DFT results

Formula  System  Theory  Remark  Result
amorphous SiO2 with 4.1 OH per nm²  reaction O-[C3H9Si]* + TaCl5 → O-TaCl4* + [C3H9Si]Cl at a full inhibitor layer of (dimethylamino)trimethylsilane (bound by SiMe3(NMe2) + H* → SiC3H9* + C2H7N; 2.8 per nm²), less one molecule per cell,, 1.45 nm² cell  r2SCAN+rVV10  one patch of a glass that a learned potential made; the slab has a lower form  reacting Si-Cl distance at the transition state 3.60 Å; reacting Ta-O distance at the transition state 2.08 Å; reacting Si-O distance at the transition state 2.88 Å; reacting Ta-Cl distance at the transition state 2.37 Å
amorphous Al2O3 with 7.2 OH per nm²  reaction O-[C3H9Si]* + WCl5 → O-WCl4* + [C3H9Si]Cl at a full inhibitor layer of (dimethylamino)trimethylsilane (bound by SiMe3(NMe2) + H* → SiC3H9* + C2H7N; 2.7 per nm²), 1.11 nm² cell  r2SCAN+rVV10  one patch of a glass that a learned potential made; the slab has a lower form  reacting Si-Cl distance at the transition state 2.46 Å; reacting W-O distance at the transition state 1.91 Å; reacting Si-O distance at the transition state 2.25 Å; reacting W-Cl distance at the transition state 2.41 Å